DFT results

With PBE0-D3(BJ), we obtain for the gas-phase reaction InH2Cl → InHCl + H an In-H bond length to the leaving ligand in the reactant of 1.706 angstrom, a sum of Wiberg-Mayer bond orders to the leaving ligand of 0.91, a relaxed bond force constant k_relaxed for the bond that dissociates of 203 N/m, a q_Bader(LG), reactant (LG = leaving group) of -0.32 e and an unrelaxed electronic dissociation energy of 293 kJ mol⁻¹.

Calculations on the gas-phase reaction InH → In + H with PBE0-D3(BJ) yield an In-H bond length to the leaving ligand in the reactant of 1.851 angstrom, a sum of Wiberg-Mayer bond orders to the leaving ligand of 0.94, a relaxed bond force constant k_relaxed for the bond that dissociates of 124 N/m, a q_Bader(LG), reactant (LG = leaving group) of -0.50 e and an unrelaxed electronic dissociation energy of 255 kJ mol⁻¹.